Calculated properties

an O vacancy with added H near the interface of amorphous Al2O3 on amorphous InGaZnO4, 0.4 Å into the amorphous Al2O3 from interface 2
functional: TASK
remark: one site in one model; the passivant doesn't stay bonded at the defect; includes a wider rearrangement of the stack; an unsure charge correction; the same calculation in HSE06 missed its lab check
transition level above valence band of amorphous InGaZnO4 (+3/+1): 2.36 eV

dissociation of SiCl<sub>2</sub> into SiCl and Cl in the gas phase
functional: CCSD(T)//ωB97X-D3(BJ)
remark: not checked against measurements
bond dissociation energy at 0 K: 4.41 eV

m-ZrO<sub>2</sub>, carbon on the oxygen site next to carbon on the oxygen site, charge 0, at a 4-fold site of O and a 3-fold site of O, C1 symmetry, local vibrational mode: the only one, mainly a stretch of C-C
functional: HSE06 at r²SCAN's lattice
remark: its lab check passed, but had no case like this
harmonic wavenumber: 1394 cm-1

HfSi (Pnma), (210) surface, outer planes as cut: Hf2/Hf2/Si2/Si2 at depths of 0.0/0.5/0.7/2.4 Å, axes: 6.9 × 3.8 × 5.2 Å
functional: r²SCAN+rVV10//rev-vdW-DF2
remark: not checked against measurements
surface energy (at mid-range chemical potentials): 3.3 J/m²

gaseous Si3H8, 10 Pa in 100 Pa of N2
functional: unimolecular rate theory on ωB97M-V//PBE0-D3(BJ)
remark: this method missed its lab check on main-group rates
log10 of an upper bound on the total one-step unimolecular decomposition rate in s⁻¹ (100 °C): -12.9
log10 of an upper bound on the total one-step unimolecular decomposition rate in s⁻¹ (200 °C): -6.4
log10 of an upper bound on the total one-step unimolecular decomposition rate in s⁻¹ (300 °C): -2.3
log10 of an upper bound on the total one-step unimolecular decomposition rate in s⁻¹ (400 °C): 0.6
temperature at which an upper bound on the total one-step unimolecular decomposition rate reaches 0.01 s⁻¹: 310 °C

unsaturated Si bond with three Si back-bonds near the SiO<sub>2</sub>/Si<sub>0.75</sub>Ge<sub>0.25</sub>(001) interface, Si<sub>0.75</sub>Ge<sub>0.25</sub> being strained to Si, 0.8 Å into the Si0.75Ge0.25 from interface 2, total charge 0, reaction: Si• + H2 → Si-H + H
functional: r²SCAN+rVV10 + transition-state theory with a kT/h prefactor
remark: one path at one site in one model; the released atom ends up bonded, not free; an end point may not be fully relaxed; the same calculation in HSE06 missed its lab check
log10 of the zero-point-corrected forward rate per second (at 125 °C): 0.8
log10 of the zero-point-corrected forward rate per second (at 400 °C): 6.0

neutral Y atom interacting with a neutral Ru atom in vacuum, lowest-lying state found, classical elastic scattering, repulsive part of the interaction, vs. relative kinetic energy
functional: scalar-relativistic PBE0
remark: not checked against measurements
momentum-transfer cross section (at 100 eV): 4.42 Å²
momentum-transfer cross section (at 300 eV): 2.98 Å²
momentum-transfer cross section (at 1000 eV): 1.72 Å²
momentum-transfer cross section (at 3000 eV): 0.902 Å²

zinc-blende SiC, oxygen on the carbon site, charge +2, defect conc. 1E20 cm-3, w/o free-carrier scattering
functional: PBEsol (partly with r²SCAN force constants) + T-matrix and Boltzmann transport
remark: the same calculation in r2SCAN missed its lab check on dopants that give free carriers; the defect's scattering is probably a little low
mean phonon-defect scattering rate (2 THz): 0.13 ns⁻¹
mean phonon-defect scattering rate (3 THz): 0.86 ns⁻¹
mean phonon-defect scattering rate (4 THz): 4.2 ns⁻¹
mean phonon-defect scattering rate (6 THz): 160 ns⁻¹
mean phonon-defect scattering rate (8 THz): 59 ns⁻¹
mean phonon-defect scattering rate (12 THz): 63 ns⁻¹

Si-I, carbon at an interstitial site, charge +1, spin 1/2, about C2v symmetry, nucleus: C with 3 Si at 1.77 to 1.85 Å, part of the defect and with the most spin
functional: HSE06
principal ¹³C hyperfine value (smallest in size): 9.38 MHz
principal ¹³C hyperfine value (middle in size): 9.41 MHz
principal ¹³C hyperfine value (largest in size): 161 MHz
core-polarization part of the isotropic ¹³C hyperfine coupling: -60.1 MHz

ZB GaAs, rhenium on the gallium site, neutral, defect concentration 1 × 10²⁰ cm⁻³
functional: PBEsol (partly with r²SCAN force constants) + T-matrix and Boltzmann transport
remark: the same calculation in r2SCAN missed its lab check; from a small supercell, whose images affect the defect strongly
reduction of the lattice thermal conductivity at 300 K: 34 %
added thermal resistivity at 300 K: 14 m K/kW

In-Ga-Zn oxide (amorphous, 1:3:2 metal atomic ratio), O atom (bonded to 2 Ga and 2 Zn at 1.90 to 2.03 Å), defect-free quenched configuration #7
functional: r²SCAN with semicore states
remark: such values missed their lab check; a learned potential made the glass
quadrupole coupling C_Q of ¹⁷O: -2.04 MHz

ScAl<sub>3</sub> (#221), aluminum monovacancy
functional: RPBE + dilute-defect thermodynamics with r²SCAN vibrations
remark: the same calculation in r2SCAN missed its lab check on diffusion in compounds
log10 of the equilibrium concentration per lattice site at 400 °C (stoichiometric crystal): -7.9
log10 of the equilibrium concentration per lattice site at 400 °C (0.2 at.% excess Al): -9.8
log10 of the equilibrium concentration per lattice site at 400 °C (0.2 at.% excess Sc): -6.1

In-Ga-Zn oxide (amorphous, 5:1:3 metal atomic ratio), In atom (neighbours O at 2.16, 2.18, 2.22, 2.23, 2.46 and 2.53 Å; H at 1.78 Å; nearest metal Zn at 2.97 Å; 1.78 Å from the defect) at interstitial H (charge -1; as H on metal; nearest metals In at 1.8 Å, In at 2.1 Å, Zn at 2.3 Å, In at 3.2 Å and In at 3.3 Å)
functional: HSE06 on r²SCAN geometries
remark: such values missed their lab check, which had only other elements; a learned potential made the glass; usually not the lowest form at this charge; includes a lasting rearrangement of the glass
quadrupole coupling C_Q of ¹¹⁵In: -278 MHz
field-gradient asymmetry η: 0.84

In-Ga-Zn oxide (amorphous, 1:3:6 metal atomic ratio), Zn atom (with a share of the trapped electrons; neighbours O at 1.95, 1.96 and 2.37 Å; nearest metal Zn at 2.58 Å; 3.72 Å from the defect) at an O vacancy holding one H (charge -1; as H on metal; the missing O was bonded to 2 Ga and 2 Zn; nearest metals Ga at 1.8 Å, Ga at 2.2 Å, Zn at 2.4 Å, Zn at 2.6 Å and Zn at 2.9 Å)
functional: r2SCAN
remark: not checked against measurements; a learned potential made the glass; metals trap two of the electrons, and in HSE06 such forms are almost never as stable as charge +1; without the cell's charged background, about 0.2 eV higher per unit of positive charge; with the core hole its sign may differ
initial-state Zn 1s binding-energy shift (relative to its element's mean in the defect-free film): 0.79 eV
initial-state Zn 1s binding-energy shift (relative to the same atom without the defect): 0.66 eV

Si(nPr)(OMe)3 adsorbed on bare TiN(100), coverage 0.56 per nm², intact
functional: r²SCAN+rVV10
net Bader charge on the adsorbate: -0.01 e
work function change on adsorption: -0.32 eV

gaseous HCO⁺, singlet, cation of: formyl radical
functional: ωB97X-D3(BJ)
Hirshfeld charge on the C atom: 0.58 e
Hirshfeld charge on the O atom: 0.15 e
Hirshfeld charge on the H atom: 0.27 e

adsorbate-free W(110), C atom (in CH3; bonded to 3 H, and to 3 W of the surface; one of 2 alike) of reacted HfCp2Me2 (split into C10H10Hf (on W) and 2 × CH3 (on W)), surface coverage 0.88 nm⁻²
functional: RPBE ΔSCF on r²SCAN+rVV10 geometries
remark: its lab check passed, but had no case like this; other products may be lower
core-level C 1s binding energy (from the Fermi level, calibrated to one measured line): 284.40 eV

HfIr3 (Pm-3m)
functional: RPBE
remark: not checked against measurements
electron-phonon coupling constant λ: 0.414
transport electron-phonon coupling constant λ_tr: 0.436
logarithmic average phonon energy ω_log: 14.1 meV

the reaction SiCl2I* → SiCl2* + I* on Si-terminated tetragonal WSi2(112)
functional: optB88-vdW//rev-vdW-DF2
remark: not checked against measurements
reaction energy (each species adsorbed separately): -0.41 eV

BN (F-43m), C on B's site, neutral, 1 unpaired electron, 1e20 defects/cm³
functional: PBEsol (partly with r²SCAN force constants) + T-matrix and Boltzmann transport
remark: the same calculation in r2SCAN missed its lab check; leaves out scattering by the defect's spin or reorientation
mean phonon-defect scattering rate from the mass change alone (3 THz): 0.00021 ns⁻¹
mean phonon-defect scattering rate from the mass change alone (4 THz): 0.00070 ns⁻¹
mean phonon-defect scattering rate from the mass change alone (6 THz): 0.0038 ns⁻¹
mean phonon-defect scattering rate from the mass change alone (8 THz): 0.014 ns⁻¹
mean phonon-defect scattering rate from the mass change alone (12 THz): 0.098 ns⁻¹
mean phonon-defect scattering rate from the mass change alone (16 THz): 0.48 ns⁻¹

fluorinated β-Ga2O3(010), with 11.6 F per nm², ligand transfer F* + SiHCl(CH3)2 → H* + SiFCl(CH3)2, which hands H to a top Ga atom (originally bonded to 3 F and 2 O), 1.37 nm² cell
functional: ωB97M-V//r²SCAN+rVV10
remark: r2SCAN+rVV10 missed its lab check on barriers; the surface is metastable, as it has a lower form
activation barrier (from the adsorbed state): 0.54 eV
transition-state energy (relative to the separated reactants): -0.42 eV
reverse barrier (from the adsorbed products): 1.07 eV
overall barrier (largest rise from any state to a later one, desorption included): 0.98 eV

In-Ga-Zn oxide (amorphous, 2:2:1 metal atomic ratio), In atom (bonded to 5 O at 2.00 to 2.29 Å), defect-free quenched configuration #7
functional: LAK on r²SCAN geometries
remark: such values missed their lab check, which had only other elements; a learned potential made the glass
quadrupole coupling C_Q of ¹¹⁵In: -400 MHz

gas-phase dissociative electron attachment e⁻ + GeMe2(vinyl) → GeMe2⁻ + C2H3
functional: B2GP-PLYP-D3(BJ)//ωB97X-D3(BJ)
remark: not checked against measurements
thermochemical threshold energy at 0 K: 2.01 eV

gaseous nPrNH2⁺, doublet, cation of: propylamine
functional: ωB97X-D3(BJ)
highest Hirshfeld spin population on one CH2 group: 0.14
Hirshfeld spin population on the NH2 group: 0.69